Calculated properties

beta-PbO [Pbcm], sheet, 1 layer by PBE+D3(BJ) → mean electron effective mass 0.40 electron masses